{"compound": "Ba2Sr2P2O", "space_group": "#139", "method": "r2SCAN meta-GGA", "hole effective mass (harmonic mean over directions) [m_0]": 0.357, "G_Hill [GPa]": 31.53, "Hill-averaged Young's modulus [GPa]": 78.24, "elastic modulus C11 [GPa]": 109.0, "elastic modulus C12 [GPa]": 23.47, "elastic modulus C13 [GPa]": 23.82}
{"compound": "TlIn2WO3F3", "space_group": "#146", "method": "r2SCAN meta-GGA", "hole effective mass (harmonic mean over directions) [m_0]": 1.273, "median optical transition energy [eV]": 5.371}
{"compound": "Li2PbGeSe4", "space_group": "#121", "method": "DFT (PBEsol)", "hole effective mass (harmonic mean over directions) [m_0]": 0.492, "G_Hill [GPa]": 17.03, "Hill-averaged Young's modulus [GPa]": 44.61, "elastic modulus C11 [GPa]": 69.16, "elastic modulus C12 [GPa]": 26.23}
{"compound": "Cu2CdSnS4", "space_group": "#42", "method": "r2SCAN meta-GGA", "hole effective mass (harmonic mean over directions) [m_0]": 0.214}
{"compound": "Pb2ScBiO6", "space_group": "#148", "method": "MVS", "hole effective mass (harmonic mean over directions) [m_0]": 0.956}
{"compound": "AlGaNb2O8", "space_group": "#8", "method": "r2SCAN meta-GGA", "remark": "doubtful", "hole effective mass (harmonic mean over directions) [m_0]": 2.628}
{"compound": "Cd4HgSeTe4", "space_group": "#44", "method": "r2SCAN meta-GGA", "hole effective mass (harmonic mean over directions) [m_0]": 0.195, "G_Hill [GPa]": 14.07, "Hill-averaged Young's modulus [GPa]": 37.95, "VRH Poisson's ratio": 0.348, "polycrystalline longitudinal elastic wave velocity vl [km/s]": 3.160, "polycrystalline shear wave velocity [km/s]": 1.524}
{"compound": "Mg2ZrTiO6", "space_group": "R3", "method": "SG4", "remark": "doubtful", "hole effective mass (harmonic mean over directions) [m_0]": 2.892}
{"compound": "Cs2NiH4", "space_group": "I4/mmm", "method": "DFT (PBEsol)", "hole effective mass (harmonic mean over directions) [m_0]": 7.327, "G_Hill [GPa]": 5.42, "Hill-averaged Young's modulus [GPa]": 14.33, "elastic modulus C11 [GPa]": 16.98, "elastic modulus C12 [GPa]": 10.72}
{"compound": "InSbTe3", "space_group": "Pnma", "method": "BEEF-vdW", "hole effective mass (harmonic mean over directions) [m_0]": 0.426}
{"compound": "Al3GaGe4O14", "space_group": "#1", "method": "TPSS", "remark": "doubtful", "hole effective mass (harmonic mean over directions) [m_0]": 4.885}
{"compound": "In2Si2TeS5", "system": "2D form", "method": "HSEsol", "hole effective mass (harmonic mean over directions) [m_0]": 0.540}
{"compound": "YAgS2", "space_group": "#12", "method": "r2SCAN meta-GGA", "hole effective mass (harmonic mean over directions) [m_0]": 0.479}
{"compound": "AgCuGa2Se4", "space_group": "#38", "method": "TASK", "hole effective mass (harmonic mean over directions) [m_0]": 0.325}
{"compound": "AsSe2", "space_group": "#12", "system": "2D form, layer count 2", "method": "optB88-vdW", "hole effective mass (harmonic mean over directions) [m_0]": 0.236}
{"compound": "Pb4S2SeTe", "space_group": "#166", "method": "HSE12", "remark": "doubtful", "hole effective mass (harmonic mean over directions) [m_0]": 0.137}